rhombohedral NaBa3IrO6 (R-3c)
functional: DFT (r2SCAN)
NN Ir–O separation: 2.00 Å
NN Na–O separation: 2.41 Å
NN Ba–O separation: 2.70 Å

hexagonal SrZnOS (P63mc)
functional: DFT (r2SCAN)
NN Zn–O separation: 1.89 Å
NN Sr–O separation: 2.39 Å
NN Zn–S separation: 2.41 Å